DFT results

Compound, Case, Functional, Remark, Contact hyperfine coupling to the Zn-67 nucleus [MHz], ⁶⁷Zn hyperfine coupling A_xx (smallest-magnitude principal value) [MHz], ⁶⁷Zn hyperfine coupling A_yy (intermediate-magnitude principal value) [MHz], ⁶⁷Zn hyperfine coupling A_zz (largest-magnitude principal value) [MHz]
amorphous InGaZnO4, "Zn atom (neighbours O at 1.90, 1.96 and 2.02 Å; nearest metal In at 3.03 Å; 1.89 Å from the defect) at an O vacancy (charge +1; the missing O was bonded to 2 In and 2 Zn; nearest metals Zn at 1.9 Å, In at 2.1 Å, In at 2.4 Å, Ga at 3.0 Å and Zn at 3.4 Å)", HSE06 on r²SCAN geometries, not checked against measurements; a learned potential made the glass; it may ionize in a larger cell; the isotropic part lacks core polarization; this form is never the stable one in HSE06, 197, 188, 189, 213